[RPBE] MoPt (space group Pmma) (remark: not checked against measurements): Sharvin conductance per unit area through the (001) plane = 0.493 ×10¹⁵ S/m², Sharvin conductance per unit area through the (100) plane = 0.790 ×10¹⁵ S/m², Sharvin conductance per unit area through the (010) plane = 0.847 ×10¹⁵ S/m², Sharvin conductance per unit area through the (110) plane = 0.913 ×10¹⁵ S/m², Sharvin conductance per unit area through the (101) plane = 0.710 ×10¹⁵ S/m², Sharvin conductance per unit area through the (011) plane = 0.821 ×10¹⁵ S/m²
[r2SCAN with spin–orbit coupling] Ag2SrSi2 (space group I4/mmm) (remark: not checked against measurements): Sharvin conductance per unit area through the (001) plane = 0.540 ×10¹⁵ S/m², Sharvin conductance per unit area through the (100) plane = 0.453 ×10¹⁵ S/m², Sharvin conductance per unit area through the (110) plane = 0.452 ×10¹⁵ S/m², Sharvin conductance per unit area through the (101) plane = 0.469 ×10¹⁵ S/m², Sharvin conductance per unit area through the (111) plane = 0.457 ×10¹⁵ S/m², average Sharvin conductance per unit area over all plane orientations = 0.486 ×10¹⁵ S/m²
[LAK] pašavaite (Pb2Pd3Te2), r2SCAN-relaxed structure, a < c < b: Sharvin conductance per unit area through the (001) plane = 0.155 ×10¹⁵ S/m², Sharvin conductance per unit area through the (100) plane = 0.230 ×10¹⁵ S/m², Sharvin conductance per unit area through the (010) plane = 0.230 ×10¹⁵ S/m², Sharvin conductance per unit area through the (110) plane = 0.237 ×10¹⁵ S/m², Sharvin conductance per unit area through the (101) plane = 0.203 ×10¹⁵ S/m², Sharvin conductance per unit area through the (011) plane = 0.205 ×10¹⁵ S/m²
[LAK] CoScB4 (space group Pbam), geometry optimized at the r²SCAN level, axis convention c < a < b: Sharvin conductance per unit area through the (111) plane = 0.378 ×10¹⁵ S/m²
[DFT-r2SCAN] Mo6AgSe8 Chevrel phase, r2SCAN-relaxed structure: Sharvin conductance per unit area through the (0001) plane = 0.197 ×10¹⁵ S/m², Sharvin conductance per unit area through the (10-10) plane = 0.192 ×10¹⁵ S/m², Sharvin conductance per unit area through the (11-20) plane = 0.188 ×10¹⁵ S/m², Sharvin conductance per unit area through the (10-11) plane = 0.189 ×10¹⁵ S/m²
[DFT-PBEsol] Cu4Sc3Ge4 (space group Immm), r2SCAN-optimized geometry with lattice parameters a < b < c: Sharvin conductance per unit area through the (001) plane = 0.185 ×10¹⁵ S/m², Sharvin conductance per unit area through the (100) plane = 0.297 ×10¹⁵ S/m², Sharvin conductance per unit area through the (010) plane = 0.258 ×10¹⁵ S/m², Sharvin conductance per unit area through the (110) plane = 0.303 ×10¹⁵ S/m², Sharvin conductance per unit area through the (101) plane = 0.290 ×10¹⁵ S/m², Sharvin conductance per unit area through the (011) plane = 0.257 ×10¹⁵ S/m²
[r2SCAN with spin–orbit coupling] Ga3Nb2Hf3 (space group P63/mcm), r2SCAN-relaxed structure: Sharvin conductance per unit area through the (0001) plane = 0.252 ×10¹⁵ S/m², Sharvin conductance per unit area through the (10-10) plane = 0.206 ×10¹⁵ S/m², Sharvin conductance per unit area through the (11-20) plane = 0.210 ×10¹⁵ S/m², Sharvin conductance per unit area through the (10-11) plane = 0.255 ×10¹⁵ S/m²
[DFT-HSE06] Bi4Ba3Li4 (space group Immm), r2SCAN-optimized geometry with lattice parameters a < b < c (remark: without dispersion, so weakly bound layers or chains may lie too far apart; its Fermi surface is small, so slight doping could change this greatly): Sharvin conductance per unit area through the (111) plane = 0.0455 ×10¹⁵ S/m²